| Formula | Symmetry | Case | Method | Remark | Result | experiment |
|---|---|---|---|---|---|---|
| Fe₄SrC₃ | P4/mmm | - | DFT-PBEsol | - | K0 167 GPa | - |
| GaMn₂Na₆O₃F₇ | P3m1 | - | r²SCAN+U | - | highest magnetic moment on any atom 4.00 μ_B; Js 0.00 T; lowest energy among non-FM spin configurations, referenced to FM -93 meV per magnetic atom | - |
| ZrCo2Ag | Fm-3m | - | DFT-r2SCAN | - | cell volume per atom 15 Å3/atom | - |
| Hf3PtC2 | Cmcm | - | DFT-r2SCAN | - | formation energy from the elements -1.0 eV/atom | - |
| Ti₂N₂S | P3̄m1 | - | DFT-r2SCAN | - | cell volume per atom 12 Å3/atom | - |
| GdB₂ | P6/mmm | - | DFT-r2SCAN | - | highest magnetic moment on any atom 7.09 μ_B; Js 2.31 T; absolute value of the spin polarization at EF 37 %; lowest energy among non-FM spin configurations, referenced to FM 17 meV per magnetic atom | - |
| CoGaAl2 | Pnma | - | DFT-r2SCAN | - | cell volume per atom 14 Å3/atom | - |
| Ir₂CrO₇ | Immm | - | r²SCAN+rVV10 | the magnetic order is undecided | highest magnetic moment on any atom 0.89 μ_B; Js 0.14 T; absolute value of the spin polarization at EF 20 %; lowest energy among non-FM spin configurations, referenced to FM 0.0 meV per magnetic atom | - |
| RuNF₂ | Cc | - | r²SCAN+rVV10 | - | cell volume per atom 12 Å3/atom | - |
| MgCaO₂ | P2/m | - | DFT-r2SCAN | - | formation energy from the elements -3.0 eV/atom | - |
| B2 SrTe | - | - | r²SCAN+rVV10 | - | rigidity modulus 16 GPa; elastic modulus (E) 43 GPa | - |
| TiSi2O5 | P-1 | - | DFT-r2SCAN | - | highest magnetic moment on any atom 0.41 μ_B; Js 0.00 T; lowest energy among non-FM spin configurations, referenced to FM -38 meV per magnetic atom | - |
| Ge₂Te | Pmmn | - | r²SCAN+rVV10 | - | D_calc 5.63 g/cc; energy relative to competing phases 118 meV/atom; E_coh 3.47 eV/atom; DOS at the Fermi level 0.12 per eV per atom | - |
| Re₃Se₄F | P1̄ | - | r²SCAN+rVV10 | - | formation energy from the elements -0.8 eV/atom | - |
| CuLa₃O₅ | P2₁/m | - | DFT-r2SCAN | - | D_calc 6.13 g/cc; energy relative to competing phases 37 meV/atom | - |
| Os₂MgO₆ | C2/m | - | DFT-r2SCAN | - | highest magnetic moment on any atom 0.42 μ_B; Js 0.00 T; lowest energy among non-FM spin configurations, referenced to FM -43.1 meV per magnetic atom | - |
| CaNiPd4 | P-6m2 | - | DFT-r2SCAN | - | K0 123 GPa | - |
| (201)-oriented AlPt₅Li₂ surface | Pbam | - | DFT-r2SCAN | - | E_vac − EF 4.8 eV | - |
| CoS₂ | P6₃/mmc | - | DFT-r2SCAN | - | formation energy from the elements -0.4 eV/atom | CoS2 (cubic, Pa-3): formation enthalpy = -153.1 kJ/mol, or -0.5289 eV/atom (298 K) |
| IrLi₂TeSe₅ | P2₁2₁2₁ | - | DFT-r2SCAN | - | D_calc 6.35 g/cc; energy relative to competing phases 47 meV/atom; E_coh 3.38 eV/atom; DOS at the Fermi level 0.41 per eV per atom | - |
| WAg₂Ba₂Te₅ | P1 | - | DFT-r2SCAN | - | cell volume per atom 32 Å3/atom | - |
| CuTa₂ | I4/mmm | treated as non-magnetic | DFT-r2SCAN | - | D_calc 14.70 g/cc; E_coh 6.43 eV/atom; DOS at the Fermi level 0.692 per eV per atom | - |
| Cu2Fe2WS5 | P1 | - | r²SCAN+rVV10 | - | highest magnetic moment on any atom 3.14 μ_B; Js 0.11 T | - |
| Mg3Sc2N4 | Cm | no spin | DFT-r2SCAN | - | cell volume per atom 14 Å3/atom | - |